Calculated properties

La4Al3 (space group P6/mmm) by r2SCAN => E_form -0.3 eV per atom
Ba4ScNb3O12 (space group Im-3m) by r2SCAN => E_form -3.3 eV per atom